crystal; space group; functional; density [g/cm³]; energy above competing phases [meV/atom]; cohesive energy [eV/atom]; states at Fermi level [per eV per atom]
orthorhombic Fe1 Ga1 Y1; No. 74; r²SCAN; 6.55; 175; 4.21; 0.58